When Ga4P2AsSb (R3m) is calculated with HSE06, the theoretical Eg^dir is 0.195 eV. When hexagonal W-Al compound WAl₅ (P6₃22, no. 182) is calculated with PBE, the electronic density of states near the Fermi level (within about 0.4 eV) is 0.178 states/eV per atom. When MgZnNBr (R3m) is calculated with MACE-MPA-0+D3(BJ) (machine-learned potential), the V/N is 14 Å³ per atom. We ran PBEsol on cubic cadmium copper aluminum oxide (CdCuAl₄O₈) (F-43m, no. 216) and found that its net magnetization is 0.1 μ_B/atom. When C15 V₂Hf (Fd-3m, no. 227) is calculated with PBEsol, the density of states at the Fermi level is 2.117 states/eV per atom. We ran PBE on rhombohedral lithium titanium tungsten oxide (Li₂TiWO₆) (R3, no. 146) (under 3 GPa) and found that its V/N is 11 Å³ per atom. We ran rev-vdW-DF2 on hexagonal tungsten rhenium telluride (WReTe₄) (P-6m2, no. 187) and found that its V/N is 26 Å³ per atom. We ran PBEsol on trigonal ordered InP₀.₅As₀.₅ (P3m1, no. 156) and found that its V/N is 27 Å³ per atom. When Tl5CoF8 (R-3m) is calculated with PBE+U, the largest single-site spin moment (m_max) is 3.220 Bohr magnetons. We ran PET-MAD-S 1.6 (machine-learned potential) on Sc2InY2N5 (Immm) and found that its V/N is 13 Å³ per atom. We ran PBEsol on PbSn4S5 (I4/mmm) (+0.75% biaxial strain in the (001) plane) and found that its lattice strain perpendicular to the (001) planes is -0.151 %. We ran bond-order (force field) on ZB GaAs (+2% uniaxial deformation along [110]) and found that its minimum optical phonon frequency ω_min at the Γ point (imaginary modes negative) is 301.5 cm^-1.